monoclinic HfO2 (space group P21/c), La on Hf's site, charge +1, spin 1, about C1 symmetry, nucleus: Hf with 7 O at 2.04 to 2.18 Å, 2.04 Å from the atom with the most spin / PBEsol on HSE06 geometries (remark: a lower, rearranged state exists; the isotropic part lacks core polarization) / isotropic ¹⁷⁷Hf hyperfine coupling a: -9.45 MHz / axial ¹⁷⁷Hf hyperfine coupling b (A∥ = a + 2b): 0.20 MHz